Crystal & Space group & System & Functional & Remark & Result \\
\hline
gas-phase reaction CH2CHNH2 → CH2CNH + H2 & - & - & PBE0-D3(BJ) & not checked against measurements & reaction enthalpy at 298 K 142.0 kJ/mol; reaction entropy at 298 K and 1 bar 114 J/(mol K) \\
aluminum nitride & P6$_3$mc, #186 & periodically ordered alloy containing 1 Be_Al per 8 Al lattice sites, wurtzite structure, neutral Al7BeN8 cell of symmetry P3m1, in tension along [0001], other stresses relaxed & DFT-r2SCAN & not checked against measurements; earlier instabilities weren't tested; the crystal gives way abruptly & ideal tensile strength (first peak of the true stress) 32.2 GPa; engineering tensile strain at the peak stress 11.2 % \\
MoPt2-type VNi$_2$ & - & - & TASK & not checked against measurements & Fermi surface area summed over both spins 45.3 Å⁻²; mean Fermi velocity 4.30 ×10⁵ m/s; density of states at the Fermi level 0.797 states/(eV atom) \\
gas-phase dissociative electron attachment e⁻ + BBr3(PMe3) → BBr2(PMe3)⁻ + Br & - & - & B2GP-PLYP-D3(BJ)//ωB97X-D3(BJ) & not checked against measurements & thermochemical threshold energy at 0 K 3.54 eV \\
diamond cubic silicon & Fd-3m, #227 & interstitial zinc atom, charge +1, spin 1/2, about Td symmetry, nucleus: Si with 4 Si at 2.36 to 2.42 Å and 1 Zn at 2.47 Å, 2.47 Å from the atom with the most spin, mean of 4 alike & DFT-HSE06 & probably depends on the cell's size; the isotropic part lacks core polarization & principal ²⁹Si hyperfine value (smallest in size) -50.3 MHz; principal ²⁹Si hyperfine value (middle in size) -53.4 MHz; principal ²⁹Si hyperfine value (largest in size) -53.4 MHz \\
bare platinum(111) & - & bis(cyclopentadienyl)dimethylhafnium adsorbed, 1.07 nm² cell & transition-state theory on rev-vdW-DF2//r²SCAN+rVV10 & this method missed its lab check on desorption; a lower, reacted state exists; its electronic state is in doubt & Arrhenius activation energy of molecular desorption (250 °C) 1.52 eV; log10 of the rate constant of molecular desorption in s⁻¹ (150 °C) 1.6; log10 of the rate constant of molecular desorption in s⁻¹ (250 °C) 5.1; log10 of the rate constant of molecular desorption in s⁻¹ (350 °C) 7.4; log10 of the rate constant of molecular desorption in s⁻¹ (450 °C) 9.1 \\
C$_2$H$_4$* -> CH$_2$CH* + H* on γ-TiAl(110) with Al termination & - & - & optB88-vdW//rev-vdW-DF2 & the same calculation in rev-vdW-DF2 missed its lab check & activation barrier from the adsorbed reactant 0.37 eV; energy of the transition state relative to the gas-phase reactant 0.14 eV \\
a free-standing (111) film of 4 cation layers cut from polar orthorhombic (Pca21) Hf0.5Zr0.5O2 & - & polar axis c, Hf and Zr in alternate planes, with 4 H2O taken up on each face and 1 × (H⁺ taken off on the positive face and H⁺ added on the negative face) per 45 Å² cell & r²SCAN+rVV10 & not checked against measurements & surface energy (mean of both faces, relative to the crystal and free H2O at 0 K) -0.30 J/m²; energy relative to the bulk monoclinic (P21/c) phase and free H2O at 0 K -67.6 meV per cation; energy of the crystal that it was cut from relative to the bulk monoclinic (P21/c) phase 38.7 meV per cation; energy change from the bare film (per cell, taking up H2O, negative if favorable) -10.935 eV \\
HBr on an isolated monolayer of MoS$_2$ & - & coverage 0.72 per nm², intact & r²SCAN+rVV10 & - & net Bader charge on the adsorbate -0.02 e; vacuum level shift on adsorption 0.22 eV \\
indium arsenide & F-43m, #216 & Shockley partial of 90° character, Burgers vector 1/6⟨112⟩, line along ⟨110⟩, glide plane (111), core structure: glide set, with the single-period reconstruction, dipole array with cores 21 Å apart & LAK on r²SCAN geometries & not checked against measurements; a filled level lies in the conduction band, which a lone core would probably empty & line energy (core, elastic and stacking fault parts, mean of the As and In cores) 0.492 eV/Å \\
S-for-Si substitution at the (114)[1-10] symmetric tilt grain boundary in MoSi$_2$ with the C11b structure & - & most stable site, one solute atom per 0.81 nm² & DFT-r2SCAN & - & shortest S-Mo distance from the solute 2.31 Å; shortest S-Si distance from the solute 2.35 Å; Bader charge of the S solute -0.99 e; Voronoi volume of the S solute 14.9 Å³ \\
monoclinic (P21/c) ZrO2 with C on 3.12% of the cation sites & - & stress-free, one quasi-random Zr31CO64 cell & r²SCAN+rVV10 & not checked against measurements & Hill bulk modulus 188 GPa; Hill shear modulus 88 GPa \\
a-Si$_3$N$_4$ with 4.3 NH$_2$/nm² and 4.3 NH/nm² & - & reaction [C5H7O2]* + Ru(dmbd)(CO)3 → [C5H7O2]Ru(dmbd)(CO)2* + CO (Ru(dmbd)(CO)3 = tricarbonyl(2,3-dimethylbutadiene)ruthenium) at a full inhibitor layer of acetylacetone (enol) (bound by Hacac + NH2* → C5H7O2* + NH3; 3.4 per nm²), less one molecule per cell,, 1.16 nm² cell, gas at 10 Pa & transition-state theory on ωB97M-V//r²SCAN+rVV10 & not checked against measurements; its edge-sharing tetrahedra may be unusually reactive; one patch of a glass that a learned potential made; the slab has a lower form; with estimated vibrations & Arrhenius activation energy of desorption of the gaseous product (250 °C) 0.16 eV; log10 of the rate constant of desorption of the gaseous product in s⁻¹ (250 °C) 12.7 \\
bare W(110) & - & (dimethylamino)dimethyl(3,3,3-trifluoropropyl)silane adsorbed, 1.13 nm² cell & RPBE//r²SCAN+rVV10 & not checked against measurements & molecular adsorption energy (negative if bound) 0.74 eV \\
2H-tungsten diselenide & P6$_3$/mmc, #194 & sulfur atom occupying a selenium lattice site & r²SCAN+rVV10 & - & Bader charge of the S atom (defect charge 0) -0.80 e \\
C replacing Si at the coherent interface between C54-TiSi$_2$(001) and O-terminated α-quartz SiO$_2$(0001) & - & one solute atom per 0.59 nm², matched at 1:1 surface cells, rotated by 0.1°, SiO2 strained by -2.9% and -3.4%, with a the shortest axis and c the longest & RPBE & the same calculation in r2SCAN missed its lab check; an idealized interface, with no sites tried inside the SiO2; the conductor would break within itself first; the fracture surfaces are metastable; the bare oxygen-rich face may have a lower form & Rice-Wang change in the work of separation per solute atom (negative if embrittling) (solute on the TiSi2 fracture surface) -0.03 eV \\
amorphous InGaZnO$_4$ (a-InGaZnO$_4$) & - & Ga atom (bonded to 4 O; 3.56 Å from the defect) at an O vacancy holding one H (charge -1; as H on metal; the missing O was bonded to 3 In and 1 Ga; nearest metals In at 2.1 Å, In at 2.3 Å, Ga at 2.4 Å, In at 2.6 Å and Ga at 3.7 Å) & LAK on r²SCAN geometries & such values missed their lab check; a learned potential made the glass; metals trap two of the electrons, and in HSE06 such forms are almost never as stable as charge +1 & quadrupole coupling C_Q of ⁷¹Ga 11.7 MHz \\
gaseous NbCl3 & - & name: niobium trichloride & ωB97M-V//ωB97X-D3(BJ) & not checked against measurements & vertical ionization energy 8.34 eV; adiabatic ionization energy 8.10 eV; vertical electron affinity 1.81 eV; adiabatic electron affinity 2.17 eV; anion vertical detachment energy 2.44 eV \\
zircon (ZrSiO$_4$) & - & interstitial hydrogen atom next to a fluorine atom occupying an oxygen lattice site, in its lowest form at each charge & DFT-HSE06 & the supercell may bias an open shell's anisotropy; not checked against measurements & lowest principal value of the elastic dipole (positive if it expands the crystal) (charge -1, Fermi level at the valence band top) 5.4 eV; middle principal value of the elastic dipole (positive if it expands the crystal) (charge -1, Fermi level at the valence band top) 7.8 eV; highest principal value of the elastic dipole (positive if it expands the crystal) (charge -1, Fermi level at the valence band top) 15.7 eV \\
NO adsorbed on Ru(0001) precovered with 1.9 (EtCp) per nm² & - & 1.59 nm² cell & rev-vdW-DF2 & this method missed its lab check on clean surfaces; the clean surface's cell may differ in width & change in adsorption energy from the clean surface (positive if weaker) -0.14 eV \\
one Sb atom on free-standing monolayer 1T-ZrS2 with one S vacancy in the upper face & - & - & rev-vdW-DF2 on r²SCAN+rVV10 geometries & not checked against measurements; may not be converged & barrier to pass through the sheet from where it lands (from above) 3.35 eV; barrier to pass through the sheet from where it lands (from below) 1.73 eV \\
Cr-for-Zr substitution in a freestanding 1T-phase ZrS$_2$ monolayer & - & - & DFT-HSE06 & such values missed their lab check & transition level above valence band (+1/-1) 0.46 eV; transition level below conduction band (+1/-1) 1.60 eV; transition level relative to the vacuum level (+1/-1) -6.65 eV \\
ferroelectric t-PbTiO$_3$(001) (P4mm) between (001)-oriented vanadium plates with no voltage across them & - & 17 cation planes thick, ending in PbO, bcc V strained to fit the film, abrupt single-domain model, planes counted from the interface that the polarization points away from & r²SCAN+rVV10 & not checked against measurements; the electrode is strained by up to 7.9% & out-of-plane polar cation-anion offset in cation plane 1 0.49 Å; out-of-plane polar cation-anion offset in cation plane 2 0.36 Å; out-of-plane polar cation-anion offset in cation plane 3 0.52 Å; out-of-plane polar cation-anion offset in cation plane 4 0.36 Å; out-of-plane polar cation-anion offset in cation plane 5 0.51 Å; out-of-plane polar cation-anion offset in cation plane 6 0.36 Å \\
amorphous In-Ga-Zn-O (In:Ga:Zn = 1:3:2) & - & Zn atom (bonded to 4 O; 2.58 Å from the defect) at interstitial H (charge -1; as a hydroxyl; nearest metals Zn at 2.6 Å, In at 2.6 Å, In at 2.7 Å, Ga at 3.0 Å and Ga at 3.1 Å) & HSE06 on r²SCAN geometries & such values missed their lab check; a learned potential made the glass; metals trap two of the electrons, and in HSE06 such forms are almost never as stable as charge +1 & quadrupole coupling C_Q of ⁶⁷Zn -28.3 MHz \\